DFT results

Formula  Space group  Case  Method  Maximum host-atom displacement [angstrom]
2H-AlAgO2  -  neutral H at an interstitial site, 32-atom cell  DFT-PBEsol  0.085
InHg  R-3m, No. 166  neutral N at an interstitial site, 32-atom cell  DFT-PBE  0.676
HfGe2  Cmcm  neutral H interstitial, 30-atom cell  DFT-PBEsol  0.169
half-Heusler CoTaSb  -  neutral native Ta interstitial, 24-atom cell  DFT-PBE  2.845
ordered Hf0.5Zr0.5O2  P2_1/m, No. 11  neutral vacant O site (site 2 of 4), 24-atom cell  DFT-PBE  0.113
C14 MoBe2  -  neutral vacant Mo site, 36-atom cell  DFT-PBEsol  0.103
ordered W0.5Mo0.5N  P6_3/mmc, No. 194  neutral H at an interstitial site, 32-atom cell  DFT-PBE  0.094
ordered Na0.5Li0.5Ta0.5Nb0.5O3  C2, No. 5  neutral vacant O site (site 1 of 3), 30-atom cell  DFT-PBEsol  0.219
ferroelectric orthorhombic ZrO2  -  neutral native O interstitial, 24-atom cell  DFT-r2SCAN  0.635
cristobalite SiO2  P4_12_12, No. 92  neutral H at an interstitial site, 24-atom cell  DFT-PBEsol  0.045
theta-TaN  -  neutral native N interstitial, 36-atom cell  DFT-PBEsol  0.683
Zn2SiO4  I-42d, No. 122  neutral Li at an interstitial site, 28-atom cell  DFT-PBEsol  0.253